[r²SCAN+rVV10 with HSE06 band edges] cubic CeO2(111)/cubic Si(111) heterointerface: valence offset (film less substrate) = -1.81 eV, conduction offset (film less substrate) = 0.555 eV
[r²SCAN+rVV10 with HSE06 band edges] cubic RbI(110)/orthorhombic Rb2ZnCl4(010) heterointerface: valence offset (film less substrate) = 1.91 eV, conduction offset (film less substrate) = 0.548 eV
[r²SCAN+rVV10 with HSE06 band edges] B1 CdO(100)/tetragonal SnO2(100) heterointerface, coincidence cell 2: valence offset (film less substrate) = 1.43 eV, conduction offset (film less substrate) = -0.546 eV
[r²SCAN+rVV10 with HSE06 band edges] P3221 SiO2(10-10) on Pm-3m LaAlO3(110): valence offset (film less substrate) = -1.83 eV, conduction offset (film less substrate) = 1.16 eV; vs experimental value: the interface of SiO2 with LaAlO3: valence band offset 2.5 eV (LaAlO3's edge is the higher)
[r²SCAN+rVV10 with HSE06 band edges] Fm-3m LiBr(100) on Fm-3m AgCl(100): valence offset (film less substrate) = -0.542 eV, conduction offset (film less substrate) = 3.23 eV
[r²SCAN+rVV10 with HSE06 band edges] monoclinic PbTi3O7(100)/TiO2(101) (I41/amd) heterointerface: valence offset (film less substrate) = 1.69 eV, conduction offset (film less substrate) = 1.39 eV
[r²SCAN+rVV10 with HSE06 band edges] Pm-3m SrMnO3(111) on Cmc21 Si2N2O(110): valence offset (film less substrate) = -0.198 eV, conduction offset (film less substrate) = -4.90 eV
[r²SCAN+rVV10 with HSE06 band edges] B1 MgO(100)/tetragonal Ba2PbO4(112) heterointerface, coincidence cell 2: valence offset (film less substrate) = 0.669 eV, conduction offset (film less substrate) = 4.95 eV
[r²SCAN+rVV10 with HSE06 band edges] Fm-3m PbTe(100) on I-43d Bi4Ge3O12(100): valence offset (film less substrate) = 2.56 eV, conduction offset (film less substrate) = -1.63 eV
[r²SCAN+rVV10 with HSE06 band edges] Fm-3m CdF2(110) on Fd-3m La2Zr2O7(110): valence offset (film less substrate) = -2.53 eV, conduction offset (film less substrate) = -2.85 eV
[r²SCAN+rVV10 with HSE06 band edges] tetragonal SnF4(001)/cubic CdTe(100) heterointerface: valence offset (film less substrate) = -5.61 eV, conduction offset (film less substrate) = -1.35 eV
[r²SCAN+rVV10 with HSE06 band edges] P-3m1 PtS2(0001) on R-3c Al2O3(0001): valence offset (film less substrate) = 1.26 eV, conduction offset (film less substrate) = -5.74 eV
[r²SCAN+rVV10 with HSE06 band edges] cubic CdF2(111)/cubic Cs2SnCl6(111) heterointerface: valence offset (film less substrate) = -1.35 eV, conduction offset (film less substrate) = -0.0448 eV
[r²SCAN+rVV10 with HSE06 band edges] hexagonal BeO(10-10)/cubic KMgF3(100) heterointerface: valence offset (film less substrate) = 1.91 eV, conduction offset (film less substrate) = 1.70 eV
[r²SCAN+rVV10 with HSE06 band edges] cubic NaCl(100)/trigonal Pr2O3(0001) heterointerface (remark: 4f levels left out): valence offset (film less substrate) = -1.46 eV, conduction offset (film less substrate) = 0.0303 eV
[r²SCAN+rVV10 with HSE06 band edges] orthorhombic CaSnO3(001)/tetragonal SnO2(100) heterointerface: valence offset (film less substrate) = -0.388 eV, conduction offset (film less substrate) = 0.967 eV
[r²SCAN+rVV10 with HSE06 band edges] antifluorite K2S(110)/orthorhombic Rb2PtS2(001) heterointerface: valence offset (film less substrate) = -1.53 eV, conduction offset (film less substrate) = -0.583 eV
[r²SCAN+rVV10 with HSE06 band edges] cubic Li2S(110)/rhombohedral BaTiO3(11-20) heterointerface: valence offset (film less substrate) = 2.08 eV, conduction offset (film less substrate) = 2.73 eV
[r²SCAN+rVV10 with HSE06 band edges] B3 AlSb(110)/chalcopyrite CuInTe2(110) heterointerface: valence offset (film less substrate) = -0.0565 eV, conduction offset (film less substrate) = 0.666 eV
[r²SCAN+rVV10 with HSE06 band edges] rhombohedral LaAlO3(10-14)/cubic SiGe(110) heterointerface: valence offset (film less substrate) = -4.79 eV, conduction offset (film less substrate) = -0.552 eV
[r²SCAN+rVV10 with HSE06 band edges] trigonal La2O3(0001)/rhombohedral YOF(0001) heterointerface: valence offset (film less substrate) = -0.312 eV, conduction offset (film less substrate) = -1.70 eV
[r²SCAN+rVV10 with HSE06 band edges] Fm-3m PbF2(111) on Fm-3m BaF2(111): valence offset (film less substrate) = 2.14 eV, conduction offset (film less substrate) = -1.27 eV
[r²SCAN+rVV10 with HSE06 band edges] B1 KF(100)/orthorhombic CsS(010) heterointerface, coincidence cell 2: valence offset (film less substrate) = -4.43 eV, conduction offset (film less substrate) = 1.26 eV
[r²SCAN+rVV10 with HSE06 band edges] Fm-3m MgO(100) on P21/c Ag2SiS3(001): valence offset (film less substrate) = -1.00 eV, conduction offset (film less substrate) = 3.18 eV
[r²SCAN+rVV10 with HSE06 band edges] P3121 BeF2(10-10) on C2/m MnPS3(001): valence offset (film less substrate) = -5.72 eV, conduction offset (film less substrate) = 2.36 eV
[r²SCAN+rVV10 with HSE06 band edges] B1 LiF(100)/tetragonal AgAlS2(101) heterointerface: valence offset (film less substrate) = -5.16 eV, conduction offset (film less substrate) = 3.50 eV
[r²SCAN+rVV10 with HSE06 band edges] F-43m AlP(110) on R-3 Y6WO12(11-20): valence offset (film less substrate) = 0.229 eV, conduction offset (film less substrate) = -1.92 eV
[r²SCAN+rVV10 with HSE06 band edges] tetragonal Ba3In2O6(001)/orthorhombic PdSe2(001) heterointerface: valence offset (film less substrate) = -0.736 eV
[r²SCAN+rVV10 with HSE06 band edges] cubic AgBr(100)/tetragonal Ba3In2O6(001) heterointerface: valence offset (film less substrate) = 1.19 eV, conduction offset (film less substrate) = 1.02 eV
[r²SCAN+rVV10 with HSE06 band edges] B1 MgO(100)/monoclinic Li3TaO4(001) heterointerface: valence offset (film less substrate) = 0.529 eV, conduction offset (film less substrate) = 1.06 eV
[r²SCAN+rVV10 with HSE06 band edges] Fm-3m NaBr(100) on R-3m Sr2NI(0001): valence offset (film less substrate) = -1.53 eV, conduction offset (film less substrate) = 1.01 eV
[r²SCAN+rVV10 with HSE06 band edges] t-ZrO2(100)/tetragonal SnO(001) heterointerface: valence offset (film less substrate) = -2.92 eV, conduction offset (film less substrate) = 2.53 eV